compound & symmetry & system & theory & remark & result \\
\hline
barium strontium titanium oxide (Ba₂SrTi₃O₉) & Pm & (001) in-plane biaxial strain of +2.4% & r²SCAN & - & average electron effective mass 0.69 mₑ \\
intermetallic Ti₉Nb & P6̄m2 & +1.5% [0001] uniaxial strain & GGA-PBEsol & - & average volume per atom 17 Å3/atom \\
Ca₂Sn₂Se₃Te₃ & Cm & - & GGA-PBE & - & N(E) within ~0.2 eV of EF 0.108 states/eV per atom \\
B2 MnNi & Pm-3m & +2.4% biaxial strain in the (110) plane & PBE+rVV10L & not the ground state & N(E) within ~0.4 eV of EF 0.830 states/eV per atom; highest spin moment of any atom 3.472 Bohr magnetons \\